With ωB97M-V//ωB97X-D3(BJ), we obtain for the gas-phase dissociative ionization e⁻ + Ta(vinyl)F4 → Ta(vinyl)F3⁺ + F + 2 e⁻ (remark: not checked against measurements) a 0 K thermochemical threshold energy of 12.98 eV.

With r²SCAN+rVV10, we obtain for Na on Cd's site in wurtzite CdS in P63mc a d_min(Na–S), q = +1 of 2.53 Å, a distance of the Na atom from the lattice site, charge +1 of 0.65 Å, a d_min(Na–S), q = 0 of 2.62 Å and a distance of the Na atom from the lattice site, charge 0 of 0.06 Å.

Calculations on a short-circuited TiN(111)/Hf0.5Zr0.5O2(001)/TiN(111) capacitor with a polar Pca2_1 film and Ti-terminated electrodes (8 cation planes thick, ordered alloy, rock-salt TiN strained to fit the film, abrupt single-domain model, polarization counted from cubic fluorite, with Ti in place of all the outermost cations at its top interface) with TASK on r²SCAN+rVV10 geometries (remark: not checked against measurements; sensitive to spin; such voltages were far off in lab checks, mostly with the wrong sign) yield a V_built-in (top-electrode minus bottom-electrode electron barrier, zero electric displacement) of 0.29 V.

Calculations on vanadium at the Si position in alpha-quartz SiO2 (spin-polarized, total moment 0 μB at charge state +1 and 1 μB at charge state 0) with HSE yield a (+1/0) defect level above the top of the valence band of 2.89 eV and a donor ionization energy (+1/0) of 4.94 eV.